Simulation summary

rhombohedral Sr6PdPt (space group R-3) | DFT-r2SCAN | bare Drude plasma energy 2.08 eV | lowest-energy plasmon 5.21 eV | localized surface plasmon resonance quality factor −ε_1/ε_2 at 633 nm 1.1 | solar-weighted absorptance of an optically thick sample 40 % | daylight transmission at 10 nm thickness 58 % | spectral extent of optical hyperbolicity 0.00 eV
monoclinic Ca3UP4 (space group P2/c) | r2SCAN shifted to the HSE06 gap | n(589 nm) at 30° from c 3.28 | n(589 nm) at 50° from the a axis 4.21 | index of refraction along b at a wavelength of 589 nm 4.56
monoclinic Cs2AcPaS4 (space group P2/m) | r2SCAN+rVV10 | enthalpy of formation -1.9 eV per atom
tetragonal ZrNb2Al5 (space group I4/mmm) | DFT-r2SCAN | colour parameter L* 77 | CIE 1976 a* coordinate 0.00 | CIELAB b* (+ yellow, − blue) -1 | CIELAB chroma C* 1
orthorhombic Rb4Au2SbP (space group Amm2) | r2SCAN+rVV10 | atomic volume 34 Å³ per atom
tetragonal TaVIr2 (space group P4/mmm) | DFT-r2SCAN | abs(C_Q) for V 1.27 MHz | max. NQR freq. (V) 0.272 MHz
orthorhombic NbWMo (space group Fmm2) | DFT-r2SCAN | enthalpy of formation -0.1 eV per atom
tetragonal Mg5Pd4Ga (space group P4/mmm) | DFT-r2SCAN | compression modulus 90 GPa
Ti2V3Cr (space group R-3m) | DFT-r2SCAN | local magnetic moment on Ti 0.34 Bohr magnetons | local magnetic moment on V 0.65 Bohr magnetons | local magnetic moment on Cr -1.39 Bohr magnetons
hexagonal Sm3AgSiS7 (space group P6_3) | DFT-r2SCAN (remark: 4f levels left out) | band gap pressure coefficient -22.5 meV/GPa | computed volumetric deformation potential of the energy gap 1.65 eV | computed change in the smallest direct energy gap per unit volumetric strain 0.91 eV | bulk modulus of elasticity 73.4 GPa
rhombohedral Na4Sc3US8 (space group R-3m) | DFT-r2SCAN | Sc-3d N(E_F) per eV per Sc atom 0.17 | U-6d N(E_F) per eV per U atom 0.12 | U-5f N(E_F) per eV per U atom 0.54 | S-3p N(E_F) per eV per S atom 0.020
AlCr4Te8 (space group F-43m) | r2SCAN+rVV10 | elastic constant C11 63.5 GPa | elastic constant C12 33.8 GPa | elastic constant C44 15.3 GPa